Simulation summary

Formula & Case & Method & C_Q(⁶⁹Ga) [MHz] & Quadrupole asymmetry parameter & net spin within the atom's Voronoi cell [electrons] & s-projected spin magnetization within the atom's PAW sphere [electrons] & PAW-sphere p spin population of the atom [electrons] & d-projected spin magnetization within the atom's PAW sphere [electrons] \\
\hline
GaN (gallium nitride) & pair made of an Al dopant on a Ga site and the Ga vacancy, charge 0, spin 3/2, about Cs symmetry, nucleus: Ga with 4 N at 1.93 to 1.95 Å, 1.93 Å from the atom with the most spin, mean of 2 alike & DFT-HSE06 & -6.93 & 0.66 & -0.003 & -0.005 & -0.008 & 0.009 \\